Crystal & Symmetry & Case & Method & Distance between lithium and its closest atom in the bulk, charge +1 [Å] & Löwdin atomic charge on Li in the bulk (q = +1) [e] \\
\hline
InP (indium(III) phosphide) & F$\bar{4}$3m, no. 216 & Li_i at the 90° In-core Shockley partial, Burgers vector 1/6⟨112⟩, line along ⟨110⟩, glide plane (111), core structure: glide set, with the double-period reconstruction, one defect per 16.7 Å of line & r2SCAN & 2.54 & 0.75 \\